{"compound": "Ta4MnFe3", "space_group": "P4/mmm", "method": "r2SCAN meta-GGA", "logarithmic derivative of the magnetic moment with respect to volume": 2.45, "bulk modulus (K) [GPa]": 222}
{"compound": "Cr2P3", "space_group": "C2/m", "method": "r2SCAN meta-GGA", "logarithmic derivative of the magnetic moment with respect to volume": 1.46, "bulk modulus (K) [GPa]": 95.4}
{"compound": "Co2Ru2Ir5", "space_group": "P-1", "method": "r2SCAN meta-GGA", "logarithmic derivative of the magnetic moment with respect to volume": 2.03, "bulk modulus (K) [GPa]": 313}
{"compound": "Nb4VW3", "space_group": "Pmmm", "method": "r2SCAN meta-GGA", "logarithmic derivative of the magnetic moment with respect to volume": 4.12, "bulk modulus (K) [GPa]": 207}
{"compound": "LaZrAs", "space_group": "P4/nmm", "method": "r²SCAN+rVV10", "logarithmic derivative of the magnetic moment with respect to volume": 1.15, "bulk modulus (K) [GPa]": 78.7}
{"compound": "NiTeF2", "space_group": "R-3m", "method": "r²SCAN+U+rVV10", "logarithmic derivative of the magnetic moment with respect to volume": 0.00, "bulk modulus (K) [GPa]": 20.9}
{"compound": "ZrNi2Ir", "space_group": "P4/mmm", "method": "r2SCAN meta-GGA", "logarithmic derivative of the magnetic moment with respect to volume": 7.53, "bulk modulus (K) [GPa]": 210}
{"compound": "Sr4BiO6", "space_group": "R-3c", "method": "r2SCAN meta-GGA", "logarithmic derivative of the magnetic moment with respect to volume": 0.04, "bulk modulus (K) [GPa]": 80.6}